Task: estimate the r2SCAN with HSE06's shift result for amorphous Al84Mg16 oxide (remark: a learned potential made the glass).
Answer: computed Tauc gap 5.23 eV and index of refraction (n) for 633 nm light 1.669

Task: estimate the r2SCAN with HSE06's shift result for glassy HfSrO<sub>x</sub> (Hf:Sr = 62:38) (remark: a learned potential made the glass).
Answer: computed Tauc gap 5.45 eV and index of refraction (n) for 633 nm light 1.952

Task: estimate the r2SCAN with HSE06's shift result for glassy AlHfTiO<sub>x</sub> (Al:Hf:Ti = 68:19:13) (remark: a learned potential made the glass).
Answer: computed Tauc gap 4.38 eV and index of refraction (n) for 633 nm light 1.880

Q: What does r2SCAN with HSE06's shift give for amorphous 71.8HfO2–28.2Nb2O5 (mol%) (remark: a learned potential made the glass)?
A: The computed Tauc gap is 4.37 eV and the index of refraction (n) for 633 nm light is 2.112.

Task: estimate the r2SCAN with HSE06's shift result for amorphous Si50B25P25 oxide (remark: a learned potential made the glass).
Answer: computed Tauc gap 7.73 eV and index of refraction (n) for 633 nm light 1.473

Q: What does r2SCAN with HSE06's shift give for amorphous Zr65Y21La14 oxide (remark: a learned potential made the glass)?
A: The computed Tauc gap is 5.12 eV and the index of refraction (n) for 633 nm light is 2.132.

Task: estimate the r2SCAN with HSE06's shift result for glassy TaTiNbTeO<sub>x</sub> (Ta:Ti:Nb:Te = 53:22:6:19) (remark: a learned potential made the glass).
Answer: computed Tauc gap 4.11 eV and index of refraction (n) for 633 nm light 2.181

Task: estimate the r2SCAN with HSE06's shift result for glassy TaSiAlO<sub>x</sub> (Ta:Si:Al = 71:24:5) (remark: a learned potential made the glass).
Answer: computed Tauc gap 4.85 eV and index of refraction (n) for 633 nm light 1.895

Task: estimate the r2SCAN with HSE06's shift result for glassy AlTiZrO<sub>x</sub> (Al:Ti:Zr = 57:37:6) (remark: a learned potential made the glass).
Answer: computed Tauc gap 4.24 eV and index of refraction (n) for 633 nm light 2.009

Task: estimate the r2SCAN with HSE06's shift result for amorphous Ti38Pb27Nb20Ta15 oxide (remark: a learned potential made the glass).
Answer: computed Tauc gap 3.86 eV and index of refraction (n) for 633 nm light 2.312

Q: What does r2SCAN with HSE06's shift give for amorphous Si63Al25Ca12 oxynitride with 36% N (remark: a learned potential made the glass)?
A: The computed Tauc gap is 5.30 eV and the index of refraction (n) for 633 nm light is 1.747.

Task: estimate the r2SCAN with HSE06's shift result for glassy TaLaO<sub>x</sub> (Ta:La = 54:46) (remark: a learned potential made the glass).
Answer: computed Tauc gap 4.98 eV and index of refraction (n) for 633 nm light 2.064

Task: estimate the r2SCAN with HSE06's shift result for glassy SiBGeLiO<sub>x</sub> (Si:B:Ge:Li = 56:25:10:9) (remark: a learned potential made the glass).
Answer: computed Tauc gap 6.44 eV and index of refraction (n) for 633 nm light 1.499

Task: estimate the r2SCAN with HSE06's shift result for glassy AlSiKCaO<sub>x</sub> (Al:Si:K:Ca = 39:30:21:10) (remark: a learned potential made the glass).
Answer: computed Tauc gap 5.86 eV and index of refraction (n) for 633 nm light 1.550

Task: estimate the r2SCAN with HSE06's shift result for amorphous Si oxynitride with 42% N (remark: a learned potential made the glass).
Answer: computed Tauc gap 5.30 eV and index of refraction (n) for 633 nm light 1.678

Task: estimate the r2SCAN with HSE06's shift result for glassy Ge–As–Se–S (36 at.% Ge, 21 at.% As, 25 at.% Se and 18 at.% S) (remark: a learned potential made the glass; this method failed a lab check: Tauc gap, between like materials).
Answer: computed Tauc gap 0.984 eV